PET-OMat-S (machine-learned potential) gives LaFeSi3 (I4mm) a shear modulus (Hill average) of 63.32 GPa, a Young's modulus (Hill average) of 159.3 GPa, an elastic constant C11 of 189.9 GPa, an elastic constant C12 of 63.04 GPa, an elastic constant C13 of 68.51 GPa and an elastic constant C33 of 208.0 GPa.
HISS predicts that a slab cut parallel to the (100) plane of Ni3Sr2 (about 8 Å thick, with Eu for the outermost Sr) has a calculated band gap of 0.00 eV.